Calculated properties

At the HSE06 level, Ag2In2STe3 (C2) (at 3 GPa) shows a maximum distance from Ag to its first-shell neighbors of 2.780 angstrom and a relative change in volume ΔV/V_0 of -6.022 %.